DFT results

Within r²SCAN+rVV10, PdAu₂Te₆ (space group P3̄1m) is found to have a computed bandgap of 0.00 eV. Within r²SCAN, CaLa₂SnO₆ (space group R3) is found to have a modulus of elasticity in shear of 53.4 GPa, a Young's modulus E of 137 GPa, a Poisson's ratio of 0.28, a mass density of 6.09 g/cm³, a bulk modulus −V(∂P/∂V) of 89.1 GPa and a universal anisotropy factor AU of 1.0. Na₂Cr(AsO₄)(CO₃) (space group P2₁/m) was studied in r²SCAN+U, where its conduction-band effective mass equals 2.20 m₀. Within r²SCAN+rVV10, RbIn₂PuI₆ (space group R3) is found to have an E_hull of 67 meV/atom, a cohesive energy per atom of 2.92 eV atom⁻¹, a mass density of 4.70 g/cm³ and a heat of formation with spin-orbit effects included of -1.041 eV atom⁻¹. SbH₄PO₄F₆ (space group C2/c) was studied in r²SCAN+rVV10 shifted to the HSE06 gap, where its direct absorption edge (α = 1 μm⁻¹) equals 7.38 eV, its computed absorption onset relative to the band gap equals 0.80 eV, its direct absorption edge (α = 10 μm⁻¹) equals 8.27 eV, its direct absorption coefficient at 589 nm equals 0.00 per μm and its η_max of an ideal 0.5 μm thick solar cell (direct transitions only) equals 0.0 %. Rb3Ag2ZnF9 (space group P-3m1) was studied in r²SCAN, where its average volume of rubidium atoms by Bader partitioning equals 23.7 Å³, its average volume of silver atoms by Bader partitioning equals 14.3 Å³, its average volume of zinc atoms by Bader partitioning equals 8.2 Å³ and its average volume of fluorine atoms by Bader partitioning equals 14.0 Å³. BGGSe (space group P1) was studied in r²SCAN+rVV10, where its conduction-band effective mass equals 0.92 m₀. CsCoHfS₃ (space group P2₁/m) was studied in r²SCAN, where its formation energy per atom equals -1.44 eV atom⁻¹. Within r²SCAN, Rh₂Zn₃Sn₂ (space group P6₃/mmc) is found to have a number of electrons in occupied 5p states per Sn atom of 2.8 and an occupied Sn 5p band centre relative to EF of -3.25 eV. K₄Co(PO₄)₂ (space group C2/m) was studied in r²SCAN+U, where its me* (DOS) equals 18 m₀, its electron effective density of states (Nc) at 300 K equals 1.9e+21 cm⁻³, its energy separation to the next conduction band of the same spin equals 0.84 eV, its energy offset to the CBM of the other spin channel equals 1.40 eV, its hole effective mass mp* equals 6.0 m₀ and its valence band DOS mass equals 6.0 m₀. Y₃CuSiSe₇ (space group P6₃) was studied in r²SCAN, where its compression modulus equals 60 GPa. Within r²SCAN, CoGaSe₃ (space group Pnma) is found to have a V/N of 22.4 Å³/atom. Within r²SCAN, Mg₄Rh₂AgAu (space group R3̄m) is found to have an ε2^inter(3 eV) of 11 and an ε2^inter(5 eV) of 3.2. Within r²SCAN+U, Sr₃LaTi₄O₁₂ (space group Amm2) is found to have a ρ × λ (worst axis) of 43.2 ×10⁻¹⁶ Ω m² and a current spin polarisation P of 100 %. Zr₃Pd₃Zn₂Al (space group Amm2) was studied in r²SCAN, where its C44 equals 43.5 GPa, its C55 equals 62.7 GPa and its C66 equals 68.6 GPa. BaZnMo₂O₈ (space group P3̄m1) was studied in r²SCAN, where its computed bandgap equals 4.55 eV.